Simulation summary

B2GP-PLYP-D3(BJ)//ωB97X-D3(BJ) gives the gas-phase dissociative electron attachment e⁻ + TiCp(OMe)2 → TiCp(OMe) + OCH3⁻ (remark: not checked against measurements) a thermodynamic threshold energy at 0 K of 2.98 eV. RPBE on rescaled r2SCAN geometries predicts that a freestanding 1.11 nm thick membrane with (0001) surface orientation, made of molybdenum monophosphide (P-6m2, no. 187) (7-atomic-layer slab, Mo termination on both surfaces, ordered N overlayer adsorbed on the upper one at a coverage of 5.5 atoms/nm²) has a N(E_F) per atom of the conductor of 0.751 states/(eV atom). transition-state theory on r2SCAN+rVV10 predicts that the reaction [C5H14NSi]* + HfCp(OMe)3 → OMe* + [C5H14NSi]Hf(C5H5)(OMe)2* (HfCp(OMe)3 = (cyclopentadienyl)trimethoxohafnium) at a full inhibitor layer of (dimethylamino)trimethylsilane (bound by SiMe3(NMe2) → SiC5H14N* + ½ H2; 2.0 per nm²) on bare W(110) (1.48 nm² cell, gas at 10 Pa) (remark: not checked against measurements; with estimated vibrations) has a log10 of the first-order pre-exponential factor for reaction of the adsorbed species in s⁻¹ at 250 °C of 7.1 and a log10(k/s⁻¹) from the adsorbed state at 250 °C of -14.0. transition-state theory on rev-vdW-DF2//r2SCAN+rVV10 gives the reaction C5H13O3Si* + H2 → C5H14O3Si + H* at a full inhibitor layer of trimethoxy(propyl)silane (bound by Si(nPr)(OMe)3 + H* → SiC5H13O2* + CH4O; 2.0 per nm²) on amorphous TiO2 with 4.1 OH per 100 Å² of surface (A = 1.46 nm², P = 10 Pa) (remark: r2SCAN+rVV10 missed its lab check on layers' densities and losses; one patch of a glass that a learned potential made; the loss may only thin the layer; with estimated vibrations) a log₁₀ of the net reaction rate per surface site (s⁻¹) at 150 °C, side reactions ignored of -20.4, a log₁₀ of the net reaction rate per surface site (s⁻¹) at 250 °C, side reactions ignored of -16.0, a log₁₀ of the net reaction rate per surface site (s⁻¹) at 350 °C, side reactions ignored of -13.1 and a log₁₀ of the net reaction rate per surface site (s⁻¹) at 450 °C, side reactions ignored of -11.0.